Calculated properties

1. AgGaGeS4 (I-4), at 600 K: r²SCAN frequency below which phonons contribute 50% of κL in 100 nm grains 39 cm^-1, frequency below which phonons contribute 90% of κL in 100 nm grains 103 cm^-1